HSE06 hybrid DFT gives the complex formed by Ca at the Zr position and an O vacancy (Ca_{Zr}–V_{O}) in m-zirconia (charge +1, spin 1/2, on the O site with 3 Zr at a mean 2.09 Å, about C1 symmetry, nucleus: Ca with 6 O at 2.21 to 2.33 Å, part of the defect, 2.27 Å from the atom with the most spin) (remark: this charge is never the stable one; the isotropic part lacks core polarization) a ⁴³Ca hyperfine tensor eigenvalue of smallest absolute value of 0.70 MHz, a ⁴³Ca hyperfine tensor eigenvalue of intermediate absolute value of 2.67 MHz and a ⁴³Ca principal hyperfine constant A3 (largest in magnitude) of 2.76 MHz.
HSE06 hybrid DFT predicts that the complex formed by Ca at the Al position and Ti at the Al position (Ca_{Al}–Ti_{Al}) in w-aluminum nitride (charge +1, spin 1/2, about C1 symmetry, nucleus: Ca with 5 N at 2.16 to 2.84 Å, part of the defect, 2.21 Å from the atom with the most spin) (remark: the isotropic part lacks core polarization) has a ⁴³Ca hyperfine tensor eigenvalue of smallest absolute value of -8.97 MHz, a ⁴³Ca hyperfine tensor eigenvalue of intermediate absolute value of -9.13 MHz and a ⁴³Ca principal hyperfine constant A3 (largest in magnitude) of -34.7 MHz.
HSE06 hybrid DFT predicts that the complex formed by Ca at the Hf position and the Cu interstitial (Ca_{Hf}–Cu_{i}) in baddeleyite-type hafnium oxide (charge +2, spin 1/2, about C1 symmetry, nucleus: Ca with 7 O at 2.18 to 2.39 Å and 1 Cu at 2.56 Å, part of the defect, 2.37 Å from the atom with the most spin) (remark: the isotropic part lacks core polarization) has a ⁴³Ca hyperfine tensor eigenvalue of smallest absolute value of -1.25 MHz, a ⁴³Ca hyperfine tensor eigenvalue of intermediate absolute value of -1.28 MHz and a ⁴³Ca principal hyperfine constant A3 (largest in magnitude) of -5.49 MHz.